First-principles data

ordered Ba₀.₅Sr₀.₅AuP (No. 164)
functional: r²SCAN
reflectance at a wavelength of 450 nm: 43 %
reflectance at a wavelength of 550 nm: 41 %
reflectance at a wavelength of 633 nm: 39 %
reflectance at a wavelength of 650 nm: 39 %

V₅FeIr₄ (No. 123)
functional: r²SCAN
reflectance at a wavelength of 450 nm: 61 %
reflectance at a wavelength of 550 nm: 58 %
reflectance at a wavelength of 633 nm: 58 %
reflectance at a wavelength of 650 nm: 58 %

La2RhPt3As4 (P-4m2)
functional: r²SCAN
reflectance at a wavelength of 450 nm: 46 %
reflectance at a wavelength of 550 nm: 46 %
reflectance at a wavelength of 633 nm: 49 %
reflectance at a wavelength of 650 nm: 49 %

Zr₅Si₂Bi₂ (No. 64)
functional: r²SCAN
reflectance at a wavelength of 450 nm: 41 %
reflectance at a wavelength of 550 nm: 45 %
reflectance at a wavelength of 633 nm: 47 %
reflectance at a wavelength of 650 nm: 48 %

VFeCo₂ (No. 123)
functional: r²SCAN
reflectance at a wavelength of 450 nm: 58 %
reflectance at a wavelength of 550 nm: 65 %
reflectance at a wavelength of 633 nm: 66 %
reflectance at a wavelength of 650 nm: 66 %

LaSbO (C2/m)
functional: r²SCAN
reflectance at a wavelength of 450 nm: 42 %
reflectance at a wavelength of 550 nm: 36 %
reflectance at a wavelength of 633 nm: 30 %
reflectance at a wavelength of 650 nm: 33 %

HfTeSe (No. 156)
functional: r²SCAN+rVV10
reflectance at a wavelength of 450 nm: 25 %
reflectance at a wavelength of 550 nm: 48 %
reflectance at a wavelength of 633 nm: 55 %
reflectance at a wavelength of 650 nm: 54 %

Pd₃Zn₃Al₂ (No. 189)
functional: r²SCAN
reflectance at a wavelength of 450 nm: 57 %
reflectance at a wavelength of 550 nm: 61 %
reflectance at a wavelength of 633 nm: 62 %
reflectance at a wavelength of 650 nm: 62 %